DFT results

Task: estimate the r²SCAN ΔSCF result for the carbon-vacancy pair (C_Si–Va_N) in beta-trisilicon tetranitride (charge +1, on the N site with 3 Si at 1.73 Å, atom: N with 1 C at 1.40 Å and 2 Si at 1.82 to 1.84 Å, 1.4 Å from the defect) (remark: such values missed their lab check).
Answer: nitrogen 1s core-electron binding energy minus its value at the same site in the defect-free lattice 1.83 eV, N 1s core-level shift with respect to the site-averaged pristine bulk value 1.93 eV, N 1s initial-state CLS vs. the equivalent site in defect-free bulk 2.06 eV and final-state term of the N 1s CLS (referenced to the equivalent site in the defect-free bulk) -0.23 eV